Computed values

MS-B86bl gives tetragonal Hf<sub>2</sub>ZnZr<sub>3</sub> [P4/mmm] a calculated E<sub>gap</sub> of 0.00 eV.

DFT (LDA) predicts that tetragonal NNaSeSr<sub>2</sub> [P4/mmm] has a ΔE<sub>f</sub> of -1.29 eV atom⁻¹.

MACE-MPA-0 (machine-learned potential) gives monoclinic Ag<sub>3</sub>CuRh [Cm] a ΔE<sub>f</sub> of 0.18 eV atom⁻¹.

DFT-PBEsol predicts that hexagonal Ru<sub>7</sub>Ti [P-6m2] (remark: without LO-TO splitting) has a highest Γ-point phonon frequency of 268 cm^-1.

PET-MAD-S 1.6 (machine-learned potential) gives InAl2AsBi2 [P3m1] an elastic tensor component C<sub>44</sub> of 23.45 GPa, a Poisson's ratio from the Hill-averaged bulk and shear moduli of 0.281, a polycrystalline longitudinal sound velocity of 3.653 km s⁻¹, a transverse sound velocity v<sub>t</sub> of the polycrystalline aggregate of 2.015 km s⁻¹ and a Debye temperature (elastic) of 213.1 K.

DFT-r2SCAN predicts that orthorhombic CsCuS [Cmcm] has an electron effective mass of 0.38 m_e.

rVV10 predicts that tetragonal CrCu<sub>2</sub>S<sub>4</sub> [P-42m] ((001)-plane biaxial strain: -1%) has a strain-induced change in total energy of 1.547 meV per atom and a direction-averaged in-plane stress σ<sub>ip</sub> (positive for tension) of -1.231 GPa.

DFT-r2SCAN gives LaBrClI [Pm] (+1.12% shear strain between [100] and [010]) a calculated direct gap E<sub>g</sub>,dir of 2.999 eV.

MACE-MPA-0 (machine-learned potential) gives Pb2HgZn3O6 [P3m1] (remark: without LO-TO splitting) a highest Γ-point phonon frequency of 497 cm^-1.

DFT-PBEsol gives trigonal As<sub>2</sub>CaMg<sub>2</sub>O<sub>8</sub> [P-3] a ΔE<sub>f</sub> of -2.13 eV atom⁻¹.

vdW-DF-C09 gives orthorhombic Si<sub>2</sub>Te [Cmcm] (at p = 2 GPa) an electronic density of states near the Fermi level (within about 0.2 eV) of 0.236 states/eV per atom.

DFT-HSE06 predicts that tetragonal Ba<sub>2</sub>NSbSr [P4/mmm] has a calculated E<sub>gap</sub> of 0.32 eV.